Simulation summary

Compound	Symmetry	Case	Method	Remark	Result
NaTl3Se4(110) surface	P4/mcc, #124	-	r2SCAN+rVV10	about 1.3 eV more on a face of like energy	ionisation energy I at the semilocal level 4.75 eV; E_vac − E_CBM (semilocal DFT) 3.73 eV
Bi2WO6(110) surface	C2/m, #12	-	r2SCAN+rVV10	about 0.4 eV more on a face of like energy; the crystal distorts in a learned potential	ionisation energy I at the semilocal level 6.19 eV; E_vac − E_CBM (semilocal DFT) 3.84 eV
Pr3NbO4Br6(11-20) surface	P6_3/m, #176	-	r2SCAN+rVV10	4f levels left out	ionisation energy I at the semilocal level 8.02 eV; E_vac − E_CBM (semilocal DFT) 5.27 eV
monoclinic FeAsO4(011) surface	-	atoms: as cut	r2SCAN+rVV10	-	ionisation energy I at the semilocal level 6.40 eV; E_vac − E_CBM (semilocal DFT) 4.23 eV
orthorhombic perovskite BiInO3(110) surface	Pna2_1, #33	atoms: as cut, against: GaAs	DFT (r2SCAN)	-	ionisation energy I at the semilocal level 5.22 eV; E_vac − E_CBM (semilocal DFT) 1.76 eV; semilocal CBO vs. GaAs 2.39 eV; hole injection barrier from GaAs without a hybrid functional 0.11 eV; lower of the electron and hole injection barriers from GaAs in non-hybrid DFT 0.11 eV
Sr2Sn	Pnma	(010) surface	r2SCAN+rVV10	-	ionisation energy I at the semilocal level 3.09 eV; E_vac − E_CBM (semilocal DFT) 2.64 eV
PtGeSe(100) surface	Pca2_1, #29	atoms: as cut	r2SCAN+rVV10	-	ionisation energy I at the semilocal level 5.68 eV; E_vac − E_CBM (semilocal DFT) 4.87 eV
ZnBeGe2N4(100) surface	Pc, #7	against: water	r2SCAN+rVV10	from the mean of two faces 0.6 eV apart	ionisation energy I at the semilocal level 6.29 eV; E_vac − E_CBM (semilocal DFT) 3.23 eV
Hf3SnO8(001) surface	P2, #3	against: InP	DFT (r2SCAN)	-	ionisation energy I at the semilocal level 7.57 eV; E_vac − E_CBM (semilocal DFT) 3.16 eV
RaTaO2N(100) surface	P4/mmm, #123	atoms: as cut	r2SCAN+rVV10	-	ionisation energy I at the semilocal level 3.05 eV; E_vac − E_CBM (semilocal DFT) 2.36 eV
NiGa2O4	Imma	(110) surface	r2SCAN+U+rVV10	-	ionisation energy I at the semilocal level 5.98 eV; E_vac − E_CBM (semilocal DFT) 3.94 eV
Hg3BeSe4(110) surface	I-42m, #121	-	r2SCAN+rVV10	-	ionisation energy I at the semilocal level 5.66 eV; E_vac − E_CBM (semilocal DFT) 5.37 eV
ZnTiNb2O8(100) surface	P2, #3	against: Si	r2SCAN+rVV10	a learned potential puts a cut that couldn't be used 0.22 J/m² lower	ionisation energy I at the semilocal level 7.83 eV; E_vac − E_CBM (semilocal DFT) 4.86 eV; semilocal conduction band offset relative to Si -0.28 eV; hole barrier height from Si (semilocal DFT) 2.53 eV; semilocal min(CBO, VBO) vs. Si -0.28 eV
CdInSbTe(010) surface	Pmn2_1, #31	-	r2SCAN+rVV10	-	ionisation energy I at the semilocal level 4.86 eV; E_vac − E_CBM (semilocal DFT) 4.13 eV
CuCdGaS3(310) surface	C222_1, #20	against: water	r2SCAN+rVV10	-	ionisation energy I at the semilocal level 5.31 eV; E_vac − E_CBM (semilocal DFT) 4.32 eV
Sm2Ti2O7	Fd-3m	(100) surface	r2SCAN+rVV10	4f levels left out	ionisation energy I at the semilocal level 2.80 eV; E_vac − E_CBM (semilocal DFT) -0.51 eV
BaLa2MgO5(112) surface	I4/mcm, #140	-	r2SCAN+rVV10	about 1.0 eV less on a face of like energy	ionisation energy I at the semilocal level 4.85 eV; E_vac − E_CBM (semilocal DFT) 0.92 eV
CdIn2F4(001) surface	I4/mmm, #139	-	r2SCAN+rVV10	a learned potential puts a cut that couldn't be used 0.22 J/m² lower; the crystal distorts in a learned potential	ionisation energy I at the semilocal level 6.21 eV; E_vac − E_CBM (semilocal DFT) 3.61 eV
Zn2GaO2N(010) surface	Cmc2_1, #36	against: water	r2SCAN+rVV10	-	ionisation energy I at the semilocal level 6.09 eV; E_vac − E_CBM (semilocal DFT) 4.69 eV
AgBiW2O8(010) surface	C2/m, #12	-	r2SCAN+rVV10	-	ionisation energy I at the semilocal level 5.72 eV; E_vac − E_CBM (semilocal DFT) 2.81 eV
Na2Pb3S4(10-110) surface	R-3m, #166	-	r2SCAN+rVV10	-	ionisation energy I at the semilocal level 4.38 eV; E_vac − E_CBM (semilocal DFT) 3.16 eV
NaZnSb	P63/mmc	(0001) surface	r2SCAN+rVV10	-	ionisation energy I at the semilocal level 2.79 eV; E_vac − E_CBM (semilocal DFT) 1.73 eV
ilmenite NaSbO3(0001) surface	-	atoms: as cut	DFT (r2SCAN)	-	ionisation energy I at the semilocal level 4.60 eV; E_vac − E_CBM (semilocal DFT) 0.92 eV
ordered Mg0.25Zn0.75Te(110) surface	I-42m, #121	against: ZnTe	r2SCAN+rVV10	-	ionisation energy I at the semilocal level 5.58 eV; E_vac − E_CBM (semilocal DFT) 3.57 eV
CsDyS2(10-14) surface	R-3m, #166	-	r2SCAN+rVV10	4f levels left out	ionisation energy I at the semilocal level 4.67 eV; E_vac − E_CBM (semilocal DFT) 2.27 eV
KZn4As2P(10-14) surface	R-3m, #166	-	r2SCAN+rVV10	-	ionisation energy I at the semilocal level 3.54 eV; E_vac − E_CBM (semilocal DFT) 3.39 eV
Ca2SbH(001) surface	P4/nmm, #129	against: InP	r2SCAN+rVV10	-	ionisation energy I at the semilocal level 3.24 eV; E_vac − E_CBM (semilocal DFT) 2.49 eV
Ba2Ho(BO3)2Cl(001) surface	P2_1/m, #11	atoms: as cut, against: CdTe	r2SCAN+rVV10	4f levels left out	ionisation energy I at the semilocal level 4.01 eV; E_vac − E_CBM (semilocal DFT) -0.70 eV
MgAl2GeN4(010) surface	Pmn2_1, #31	atoms: as cut	DFT (r2SCAN)	-	ionisation energy I at the semilocal level 6.14 eV; E_vac − E_CBM (semilocal DFT) 2.03 eV
CaSc2O4(100) surface	Pnma, #62	-	DFT (r2SCAN)	-	ionisation energy I at the semilocal level 4.79 eV; E_vac − E_CBM (semilocal DFT) 0.76 eV
Y2ScN3	P-3m1	(10-12) surface	DFT (r2SCAN)	-	ionisation energy I at the semilocal level 3.45 eV
HfZr2N4	Pnma	(001) surface	DFT (r2SCAN)	-	ionisation energy I at the semilocal level 5.37 eV; E_vac − E_CBM (semilocal DFT) 5.24 eV